r2SCAN on r2SCAN+rVV10 geometries gives the adsorbed product of the step O-Zr(C5H5)(NMe2)2* + O3 → O-Zr(C5H5)(NMe2)(NMeCH2-OOOH)* (earlier: ZrCp(NMe2)3 binds at O-H and loses NMe2 as HNMe2) on hydroxylated monoclinic ZrO2(-111), with 4.5 bridging OH per nm² (coverage 0.75 per nm²) (remark: the product may have lower forms) a shift of the vacuum level by the adsorbate (relative to the adsorbate-free surface) of -0.03 eV.

HSE06 predicts that scandium on the hafnium site (ScHf) in ordered Hf0.5Zr0.5O2 (space group P21) (chemically ordered alloy) (remark: less sure for a partly filled d or f shell; the host's gap may be too narrow; not checked against measurements) has a transition level above valence band (+1/-1) of 1.06 eV and a transition level below conduction band (+1/-1) of 4.67 eV.

r²SCAN predicts that the vacancy-sulfur pair (VGa–SAs) in zincblende GaAs (defect charge of -2) has a Bader charge of As (one atom 2.8 Å from the defect's centre) of -0.51 e, a Bader charge of As (mean over 2 atoms 2.9 Å from the defect's centre) of -0.52 e, a Bader charge of Ga (mean over 3 atoms 3.0 Å from the defect's centre) of 0.78 e, a Bader charge of Ga (mean over 6 atoms 4.1 Å from the defect's centre) of 0.63 e and a Bader charge of Ga (mean over 3 atoms 5.0 Å from the defect's centre) of 0.63 e.

r2SCAN+rVV10 on rescaled rev-vdW-DF2 geometries gives the H_Ru defect 0.3 Å below the Ru(10-11) surface (side-of-vacancy site for H, vacancy formation energy included) (remark: the same calculation in rev-vdW-DF2 missed its lab check on pure metals; metastable, as the impurity lies lower away from the site) a substitution energy (H taken from gaseous ½ H2, Ru returned to solid Ru) of 0.77 eV and a segregation energy (from the like site 4.4 Å deep, negative if this site is favored) of -1.82 eV.

r2SCAN ΔSCF on r2SCAN+rVV10 geometries gives a surface Rh atom (bonded to 9 Rh, and to Cu of the adsorbate; level with the adsorbate-free surface's top heavy atom; one of 3 alike) beside the adsorbed product of the step Cu(acac)2 → Cu(acac)* + acac* on clean (111) surface of rhodium (coverage 1.01 × 10¹⁴ cm⁻²) (remark: its lab check passed, but had no case like this; the product may have lower forms) a core-level Rh 3d5/2 binding energy (from the Fermi level, calibrated to one measured line) of 306.89 eV, a core-level Rh 3d5/2 binding-energy shift (relative to the substrate's own line) of -0.33 eV, an initial-state part of the Rh 3d5/2 shift (relative to the substrate's own line) of -0.38 eV and a final-state (screening) part of the Rh 3d5/2 shift (relative to the substrate's own line) of 0.05 eV.

optB86b-vdW on r2SCAN geometries gives vacancy-mediated migration of gallium in VN (space group P-6m2) (substituting for V, as a complex with a vacant V site) (remark: not checked against measurements; a structure wasn't relaxed in its final electronic state) a solute-vacancy binding energy (positive if they attract) of 0.54 eV.

DD-PBE0 on HSE06 geometries predicts that Tc on Ti's site in rutile TiO2 (space group P42/mnm) (charge -2, spin 3/2, about Cs symmetry, nucleus: O with 2 Ti at 1.87 to 2.01 Å and 1 Tc at 1.97 Å, 1.97 Å from the atom with the most spin) (remark: this charge is never the stable one) has an isotropic ¹⁷O hyperfine coupling a of 4.21 MHz, an axial ¹⁷O hyperfine coupling b (A∥ = a + 2b) of 0.61 MHz, a quadrupole coupling eQVzz/h of ¹⁷O of -2.10 MHz and a net spin on the atom (in its Voronoi cell) of 0.081 electrons.

HSE06 ΔSCF on r2SCAN+rVV10 geometries gives a Cl atom (in Cl2HSi; bonded to Si) of reacted SiHCl3 (split into Cl2HSi (on Ga and O) and Cl (on Ga)) on clean β-Ga2O3(010) surface (coverage 0.73 × 10¹⁴ cm⁻²) (remark: its lab check passed, but had no case like this; the surface is metastable, as it has a lower form; other products may be lower) a core-level Cl 2p3/2 binding energy (from the vacuum level of the adsorbate-free surface, calibrated to one measured line) of 206.43 eV.

HSE06 gives the vacancy-titanium pair (VO–TiHf) in polar orthorhombic HfO2 (space group Pca21) (charge -2, spin 1, on the O site with 4 Hf at a mean 2.18 Å, about C1 symmetry, nucleus: O with 3 Hf at 2.02 to 2.15 Å, 3.5 Å from the atom with the most spin) (remark: the electron may be partly the host's own) a net p spin on the atom (in its PAW sphere) of 0.007 electrons.

r2SCAN+rVV10 predicts that a short-circuited W(110)/Hf0.5Zr0.5O2(001)/W(110) capacitor with a polar Pca2_1 film (8 cation planes thick, ordered alloy, bcc W strained to fit the film, abrupt single-domain model, polarization counted from cubic fluorite, with V in place of all the outermost cations and 1/2 O added for each outermost cation at its top interface, polarized away from the top interface, planes counted from the interface that the polarization points away from) (remark: not checked against measurements) has a mean cation Bader charge in cation plane 7 of 2.66 e and a mean cation Bader charge in cation plane 8 of 2.30 e.

optB86b-vdW on r2SCAN geometries predicts that Ta impurity in MoN (space group Pnma) (rich limits from the elemental reference phases or the onset of spontaneous vacancy formation, neglecting secondary compound phases) (remark: the same calculation in r2SCAN missed its lab check; the perfect host can distort, which makes this less sure; this route is in doubt) has an equilibrium activation energy of diffusion by Mo vacancies, from its most stable site (Mo-rich) of 3.96 eV and an equilibrium activation energy of diffusion by Mo vacancies, from its most stable site (N-rich) of 2.88 eV.

LDA gives Be-substituted polar orthorhombic Hf0.5Zr0.5O2 with Be on 3.12% of cation sites and 1.56% of the O sites vacant to compensate it ((001) layer, 0% biaxial strain, one quasi-random Zr16Hf15BeO63 structure, lowest polarization-inversion path found with no constraint on the path, 32 formula units) (remark: not checked against measurements) a switching barrier of 25.8 meV per formula unit.

r²SCAN predicts that a free-standing (100) nanofilm (thickness 1.68 nm) of PtSi (space group Pnma) (24-atomic-layer slab, Si-terminated on both sides, unrelaxed spacing of 0.96 Å to the subsurface Pt layer) has a relaxed interlayer spacing (layers 1 and 2 from the top) of 0.816 Å, a relaxed interlayer spacing (layers 2 and 3 from the top) of 0.214 Å and a relaxed interlayer spacing (layers 3 and 4 from the top) of 0.793 Å.

PBEsol ΔSCF on HSE06 geometries predicts that an Al atom (bonded to 5 O at 1.81 to 1.92 Å; 2.3 Å from the defect's centre; 4.4 Å into the amorphous Al2O3 from the interface at the Ga face (0001) of GaN) at interstitial H (charge +1; 5.3 Å into the amorphous Al2O3 from the interface at the N face (000-1) of GaN) in a stack of Al2O3 on (0001) GaN (remark: atoms' shifts narrowly missed their lab check; one small model of the interface; the glass has partly ordered; includes a wider rearrangement of the stack; the frozen core made Al's shifts 12% off in test molecules) has a core-level Al 2p binding-energy shift (relative to the mean line inside the amorphous Al2O3 without the defect) of -0.07 eV, an initial-state part of the Al 2p shift (relative to the mean line inside the amorphous Al2O3 without the defect) of -0.06 eV and a final-state (screening) part of the Al 2p shift (relative to the mean line inside the amorphous Al2O3 without the defect) of -0.01 eV.

HSE06 on r2SCAN geometries predicts that a Ga atom (bonded to 4 O; 3.55 Å from the defect) at interstitial H (charge -1; as a hydroxyl; nearest metals In at 2.7 Å, In at 2.7 Å, In at 2.7 Å, In at 2.8 Å and Ga at 3.1 Å) in amorphous In-Ga-Zn oxide (In:Ga:Zn = 3:1:1) (remark: such values missed their lab check; a learned potential made the glass; metals trap two of the electrons, and in HSE06 such forms are almost never as stable as charge +1; includes a lasting rearrangement of the glass; the sign means little, as η is near 1) has a quadrupole coupling C_Q of ⁷¹Ga of 11.7 MHz.

rev-vdW-DF2//r2SCAN+rVV10 gives the reaction OH* + H* → H2O(g) (recombinative desorption) at two neighbouring top atoms (Al-OH and Al-H) on AlN(0001) with co-adsorbed H on surrounding sites (H adatoms at 0.75 per surface atom, 1.00 nm² cell) (remark: not checked against measurements) a reaction energy (to the separated products) of 3.72 eV, a reaction energy (to the adsorbed products, before desorption) of 2.06 eV and a desorption energy of the gaseous product of 1.67 eV.

RPBE gives intergranular diffusion of Mn along the Σ5 (210)[001] symmetrical tilt boundary in fcc Ir (remark: the same calculation in r2SCAN missed its lab check) an activation energy including any defect formation (along [001]) of 2.33 eV, an activation energy including any defect formation (along [1-20]) of 2.72 eV, an activation energy in the easiest direction minus the bulk's of -1.65 eV and an activation energy in the easiest direction minus the bulk's, plus the segregation energy of -1.71 eV.

r²SCAN gives the V_N–Cl complex in TaN (space group P-6m2) (Cl coordinated by 6 Ta and 8 N) a shortest Cl-Ta distance of 2.34 Å, a shortest Cl-N distance of 2.91 Å and a distance of Cl from the nearest ideal N site (a vacated one) of 0.00 Å.

RPBE//r2SCAN+rVV10 gives the reaction CH2* → CH* + H* (decomposition of an adsorbed fragment; the group's H moves to a surface Si atom that is two bonds from its site) bridging the two atoms of one dimer (Si and Si) on otherwise clean Si0.5Ge0.5(001)-2×1, strained to the lattice of Si (−2.0%) (2.36 nm² cell) (remark: r2SCAN+rVV10 missed its lab check on barriers; one random arrangement of the alloy) a reverse barrier of 1.44 eV.

r2SCAN on HSE06 geometries predicts that manganese on the boron site (MnB) in BN (space group F-43m) (charge +2, spin 1, about Td symmetry, nucleus: B with 4 N at 1.56 to 1.58 Å, 4.44 Å from the atom with the most spin, mean of 12 alike) has a quadrupole coupling eQVzz/h of ¹¹B of 0.31 MHz and a net spin on the atom (in its Voronoi cell) of 0.000 electrons.

BEEF-vdW on rescaled rev-vdW-DF2 geometries gives substitutional Sc at the Ru site 4.2 Å below the Ru/Si-terminated (110) surface of CsCl-type RuSi (remark: the same calculation in rev-vdW-DF2 missed its lab check on pure metals) a substitution energy (Sc taken from solid Sc, Ru returned to solid Ru) of 1.36 eV.

LAK on r2SCAN geometries gives an O atom (bonded to 3 In and 1 Zn; 2.74 Å from the defect) at an O vacancy (charge +2; the missing O was bonded to 2 In and 1 Zn; nearest metals Zn at 1.5 Å, In at 2.1 Å, Zn at 2.7 Å, In at 2.9 Å and Zn at 3.1 Å) in indium zinc oxide (amorphous, 2 In per 1 Zn) (remark: such values missed their lab check; a learned potential made the glass) a quadrupole coupling C_Q of ¹⁷O of -2.78 MHz.

HSE06 on r2SCAN geometries gives a Ga atom (bonded to 5 O; 3.11 Å from the defect) at an O vacancy (charge +2; the missing O was bonded to 1 In and 2 Ga; nearest metals Ga at 2.4 Å, Ga at 2.6 Å, In at 2.6 Å, In at 3.0 Å and Ga at 3.1 Å) in indium gallium oxide (amorphous, 1 In per 5 Ga) (remark: such values missed their lab check; a learned potential made the glass; includes a lasting rearrangement of the glass) a quadrupole coupling C_Q of ⁷¹Ga of -13.2 MHz.

PBE0-D3(BJ)//ωB97X-D3(BJ) predicts that the gas-phase dissociative electron attachment e⁻ + SiF3(iPr-amd) → SiF3⁻ + iPr-amd (iPr-amd: N,N'-diisopropylacetamidinato) (remark: not checked against measurements) has a thermochemical threshold energy at 0 K of 2.35 eV.